DFT results

Formula; Space group; Functional; Remark; Result
ZrNH; R-3m; DFT-r2SCAN; -; theoretical direct band gap 2.05 eV
Tl₂AgSbSe₄; I4̄2m; DFT-HSE06; -; theoretical direct band gap 1.07 eV
SrFe₂O₄; P2₁/m; r2SCAN+U; -; theoretical direct band gap 1.94 eV
DySI; Pmmn; DFT-HSE06; 4f levels left out; theoretical direct band gap 3.40 eV
PNCl₂; P4₁; DFT-HSE06; -; theoretical direct band gap 6.00 eV
RaNiO₃; P6₃/mmc; DFT-r2SCAN; -; theoretical direct band gap 1.64 eV
Co2SiO4; I-42d; DFT-r2SCAN; -; theoretical direct band gap 1.90 eV
K₃AlH₆; P2₁/c; DFT-HSE06; -; "theoretical direct band gap 4.03 eV; theoretical density 1.62 g/cm^3; energy relative to competing phases 13 meV atom⁻¹"